DFT results

With r2SCAN+rVV10, we obtain for C9H6CoN8O2 in C2 a center-to-center distance between adjacent layers in the bulk of 7.67 Å and a distance of closest approach between atoms of different layers of 2.02 Å. With r2SCAN+rVV10, we obtain for Sr6Au2Zn in Fmmm a center-to-center distance between adjacent layers in the bulk of 7.10 Å and a distance of closest approach between atoms of different layers of 4.36 Å. With r2SCAN+rVV10, we obtain for Sr6NiRh in C2/m a center-to-center distance between adjacent layers in the bulk of 6.36 Å and a distance of closest approach between atoms of different layers of 4.34 Å. With r2SCAN+rVV10, we obtain for C3H7KN8O4 in P-1 a center-to-center distance between adjacent layers in the bulk of 5.98 Å and a distance of closest approach between atoms of different layers of 1.75 Å. With r2SCAN+rVV10, we obtain for PtAu2F6 in P2_1/c a center-to-center distance between adjacent layers in the bulk of 3.62 Å and a distance of closest approach between atoms of different layers of 2.77 Å. Calculations on Sr2CaBi2Cu2O8 in Ccc2 with r2SCAN+rVV10 yield a center-to-center distance between adjacent layers in the bulk of 15.54 Å and a distance of closest approach between atoms of different layers of 3.41 Å. With r2SCAN+rVV10, we obtain for BaRhGa in P4/nmm a center-to-center distance between adjacent layers in the bulk of 8.00 Å and a distance of closest approach between atoms of different layers of 4.41 Å. With r2SCAN+U+rVV10, we obtain for In2TiF6 in C2/m a center-to-center distance between adjacent layers in the bulk of 6.42 Å and a distance of closest approach between atoms of different layers of 3.34 Å. With r2SCAN+rVV10, we obtain for NiPdNbTe3 in P2_1/m a center-to-center distance between adjacent layers in the bulk of 6.88 Å and a distance of closest approach between atoms of different layers of 3.87 Å. Calculations on NbSe2Cl2 in P-1 with r2SCAN+rVV10 yield a center-to-center distance between adjacent layers in the bulk of 6.55 Å and a distance of closest approach between atoms of different layers of 3.48 Å. With r2SCAN+rVV10, we obtain for Zr2Te3Se in P-3m1 a center-to-center distance between adjacent layers in the bulk of 6.69 Å and a distance of closest approach between atoms of different layers of 3.83 Å. Calculations on Pd3RhTe8 in C2/m with r2SCAN+rVV10 yield a center-to-center distance between adjacent layers in the bulk of 5.21 Å and a distance of closest approach between atoms of different layers of 3.32 Å.